Task: estimate the r2SCAN+rVV10 shifted to the HSE06 gap result for BaLaCuSe3 (Cmcm).
Answer: computed onset–gap separation (E_onset − E_gap) 0.51 eV, direct optical absorption onset E_onset at 10 μm⁻¹ 3.46 eV, α_dir(589 nm) 0.00 per μm and theoretical maximum power conversion efficiency of a 0.5 μm thick solar cell from direct absorption 9.9 %

Q: What does DFT (r2SCAN) give for Fe₃Ir₂Pt (No. 123)?
A: The Fermi-level density of states g(EF) in the presence of SOC is 0.56 per eV per atom and the SOC-corrected cohesive energy is 5.54 eV/atom.

Q: What does DFT (r2SCAN) give for Ni₂SnGe (No. 57)?
A: The Re εr at 633 nm wavelength is -1.3 and the ε2 at 633 nm is 17.

Task: estimate the r2SCAN+rVV10 result for Ca₃CdCl₈ (No. 166).
Answer: computed band gap 4.3 eV

Q: What does r2SCAN+U give for Bi₂Cr₃O₈ (No. 186)?
A: The ρλ along the worst axis is 663 ×10⁻¹⁶ Ω m² and the transport spin polarization is 100 %.

Task: estimate the DFT (r2SCAN) result for Sr3In4Ga2 (C2/m).
Answer: rigidity modulus 26.5 GPa, Young's modulus of elasticity 64.8 GPa, Poisson ratio (ν) 0.22, density ρ 5.53 g/cm³, inverse volume compressibility 37.8 GPa and universal anisotropic index 0.53

Q: What does r2SCAN+U give for Sr3FeRhO6 (R-3c)?
A: The V/N is 13 Å³/atom.

Task: estimate the r2SCAN+rVV10 result for C₂H₁₂F₆N₂Si (No. 15).
Answer: energy above hull (E_hull) 51 meV/atom, cohesive energy per atom 4.06 eV/atom and density ρ 1.69 g/cm³